First-principles data

r2SCAN run on ErTl [Pm-3m] finished: bulk modulus B = 63 GPa
r²SCAN+U run on chromium(II) chloride [Pnnm] finished: bulk modulus B = 21 GPa
r²SCAN+rVV10 run on ordered Cd0.8Zn0.2Te [R3m] finished: bulk modulus B = 44 GPa
r2SCAN run on YNiCuAl [R3m] finished: bulk modulus B = 91 GPa
r2SCAN run on Zr4CN [Imma] finished: bulk modulus B = 139 GPa
r2SCAN run on NbVNi [Amm2] finished: bulk modulus B = 208 GPa
r2SCAN run on TlNbV2O8 [Pnma] finished: bulk modulus B = 28 GPa
r²SCAN+rVV10 run on C10H6N4O5Zn [P-1] finished: bulk modulus B = 35 GPa
r2SCAN run on SrRh3 [R-3m] finished: bulk modulus B = 128 GPa
r2SCAN run on LaMg8Ir4 [I4/mmm] finished: bulk modulus B = 96 GPa
r2SCAN run on Y2Sc2O [P4/mmm] finished: bulk modulus B = 69 GPa
r2SCAN run on wurtzite Ge0.5Si0.5 finished: bulk modulus B = 84 GPa